Calculated properties

| Compound | Symmetry | Method | Formation energy from the elements [eV atom⁻¹] |
|---|---|---|---|
| calcium-ferrite-type CaGa2O4 | - | PBE0 | -2.30 |
| Cu3AuBe4 | #146 | r2SCAN meta-GGA | -0.06 |